Calculated properties

| formula | system | functional | remark | thermodynamic threshold energy at 0 K [eV] |
|---|---|---|---|---|
| gas-phase dissociative electron attachment e⁻ + SiMe2(NEt2) → SiMe2 + NEt2⁻ | - | B2GP-PLYP-D3(BJ)//ωB97X-D3(BJ) | not checked against measurements | 2.27 |
| gas-phase dissociative electron attachment e⁻ + Sn(CH2SiMe3)Cl3 → SnCl3 + CH2SiMe3⁻ | - | B2GP-PLYP-D3(BJ)//ωB97X-D3(BJ) | not checked against measurements | 2.25 |
| the gas-phase ion-pair formation e⁻ + GaMe(nBu) → GaMe⁺ + nBu⁻ + e⁻ | - | CCSD(T)//ωB97X-D3(BJ) | not checked against measurements | 9.11 |
| gas-phase ion-pair formation e⁻ + nHexNH2 → CH3CH2CH2CH2CH2⁻ + CH2NH2⁺ + e⁻ | parent molecule: hexylamine | ωB97M-V//ωB97X-D3(BJ) | not checked against measurements | 9.70 |
| gas-phase ion-pair dissociation e⁻ + ScFCl2 → ScCl2⁺ + F⁻ + e⁻ | - | r²SCAN-D4//ωB97X-D3(BJ) | not checked against measurements | 10.49 |
| the gas-phase ion-pair formation e⁻ + SiHF → SiH⁺ + F⁻ + e⁻ | - | ωB97M-V//ωB97X-D3(BJ) | not checked against measurements | 10.61 |
| gas-phase dissociative electron attachment e⁻ + n-C3F7I → C2F5⁻ + CF2I | parent molecule: heptafluoro-1-iodopropane | ωB97M-V//ωB97X-D3(BJ) | not checked against measurements | 1.80 |
| PBr3⁺ formation from gas-phase POBr3 (e⁻ + POBr3 → PBr3⁺ + O + 2e⁻) | - | ωB97M-V//ωB97X-D3(BJ) | not checked against measurements | 14.40 |
| F-loss channel forming FeF(CO)3⁻ in DEA to gaseous FeF2(CO)3 | - | B2GP-PLYP-D3(BJ)//ωB97X-D3(BJ) | not checked against measurements | 1.88 |
| gas-phase dissociative electron attachment e⁻ + Si(OMe)3 → Si(OMe)2 + OCH3⁻ | - | ωB97M-V//ωB97X-D3(BJ) | not checked against measurements | 1.14 |
| gas-phase ion-pair formation e⁻ + La(SMe)3 → La(SMe)2⁺ + SMe⁻ + e⁻ | - | ωB97M-V//ωB97X-D3(BJ) | not checked against measurements | 7.28 |
| gas-phase dissociative electron attachment e⁻ + SiBr(NMe2) → SiBr + NMe2⁻ | - | r²SCAN-D4//ωB97X-D3(BJ) | not checked against measurements | 3.35 |